Computed values

HSE06 on r2SCAN geometries predicts that a Ga atom (bonded to 4 O; 3.75 Å from the defect) at an O vacancy (charge +2; the missing O was bonded to 1 Ga and 2 Zn; nearest metals Ga at 2.0 Å, Ga at 3.0 Å, Zn at 3.0 Å, Zn at 3.0 Å and Ga at 3.1 Å) in amorphous InGaZnO₄ generated with a cooling rate of 270 K/ps (remark: such values missed their lab check; a learned potential made the glass; includes a lasting rearrangement of the glass; the sign means little, as η is near 1) has a ⁷¹Ga C_Q of 14.2 MHz.